Compound; Space group; System; Theory; Remark; Result
(010) CaAg3Ga3 surface; P2_1/m; 4.4 Å film; HSE06; -; near-Fermi-level density of states (DOS, window half-width ≈ 0.2 eV) 0.397 states/eV per atom
(10-10) Ca2Au6Sb surface; P-3m1; 16.5 Å film; HSE06; -; near-Fermi-level density of states (DOS, window half-width ≈ 0.2 eV) 0.284 states/eV per atom
MgY6Ru5; Immm; (001) surface, 7.2 Å film; r2SCAN+SOC; -; near-Fermi-level density of states (DOS, window half-width ≈ 0.2 eV) 0.950 states/eV per atom
(001) Mn2Ge surface; I4/mmm; 18.4 Å film; PBEsol; -; "near-Fermi-level density of states (DOS, window half-width ≈ 0.2 eV) 0.971 states/eV per atom; electron spin polarization in an energy window around EF 26.09 %; max. atomic spin moment ms 2.493 Bohr magnetons"
(110) NbRhAu surface; I4mm; 11.9 Å film; r2SCAN+D3(BJ); -; near-Fermi-level density of states (DOS, window half-width ≈ 0.2 eV) 0.589 states/eV per atom
(110) WIr surface; P4/mmm; 7.8 Å film; PBEsol; -; near-Fermi-level density of states (DOS, window half-width ≈ 0.2 eV) 0.962 states/eV per atom
WRhPt; Imm2; -; r2SCAN; -; "near-Fermi-level density of states (DOS, window half-width ≈ 0.2 eV) 0.548 states/eV per atom; Fermi-surface average of vF 6.138 10⁵ m/s"
Ga; -; (010) film, about 12 Å thick, with In for the outermost Ga; optPBE-vdW; doubtful; near-Fermi-level density of states (DOS, window half-width ≈ 0.2 eV) 0.406 states/eV per atom
hcp Sn; P63/mmc; (0001) surface, 5.3 Å film; LDA+SOC; -; near-Fermi-level density of states (DOS, window half-width ≈ 0.2 eV) 0.423 states/eV per atom
(110) Ag7Al3 surface; Pmm2; 4.7 Å film; HSE06; doubtful; near-Fermi-level density of states (DOS, window half-width ≈ 0.2 eV) 0.262 states/eV per atom
BaSr2Zn; -; (110) film, about 8 Å thick (on the ordered crystal's own axes), with K for the outermost Ba; PBEsol; -; near-Fermi-level density of states (DOS, window half-width ≈ 0.2 eV) 1.168 states/eV per atom
(110) LaY5Al4 surface; P4/mmm; 7.5 Å film; r2SCAN; doubtful: the cell's symmetry or starting geometry may have kept it from a lower structure; near-Fermi-level density of states (DOS, window half-width ≈ 0.2 eV) 1.153 states/eV per atom